DFT results

Si(111), with one H on each top Si atom, O atom (in C2H2F3O2; bonded to C, and to Si of the surface) of reacted CF3COOH (turned into C2H2F3O2 (with H from the slab, on Si)), coverage 0.87 per nm² by r2SCAN ΔSCF on r2SCAN+rVV10 geometries (remark: other products may be lower) => binding energy Eb of the oxygen 1s level with respect to the vacuum level of the surface without adsorbates (calibrated to one measured line) 536.87 eV